Simulation summary

Task: estimate the r²SCAN result for Si replacing Sn in SnIr [P-3m1, #164] (1 in 18).
Answer: energy of substitution -0.76 eV

Task: estimate the HSE06 result for neutral Ni on the As site (5-fold site) in CuNi4Y2As3 [P-4m2, #115] (30-atom cell, from the pure elements) (remark: doubtful: it includes the strain energy of another functional's geometry).
Answer: E_f 3.28 eV